Simulation summary

According to DFT-HSE06, Y2SiGeO7 (No. 78) has a θ_D^el of 536.9 K.